Calculated properties

thermal ALD of MoSi2 on Si-terminated hexagonal MoSi2(10-11) from Mo(N(CH3)2)4, then SiHCl3, then H2, doses: 10 Pa for 2 s then 100 Pa for 10 s then 100 Pa for 10 s, with 5 s purges by a mean-field microkinetic model on optB88-vdW//rev-vdW-DF2 (worse than guessing on published processes) (remark: this model missed its lab check; growth from the precursor alone may be false; the model has no sink for the precursor's carbon, so any that stays limits growth; saturation is unsure, as dense layers rebuild the surface; unlimited, CVD-like growth from an endless supply of gas, off the film's composition, with solid C favoured) -> net Mo growth per cycle (200 °C) 3500 atoms/nm², net Si growth per cycle (200 °C) 0.15 atoms/nm²